## Tb2Rh3Sn5 in Cmc21, (010) surface, ending in Sn over Rh and Sn
r²SCAN results
work function Φ: 4.52 eV

## TiCo2Si (100) in Fm-3m, No. 225, terminated by a half layer of Co over TiSi
r²SCAN results
work function Φ: 4.00 eV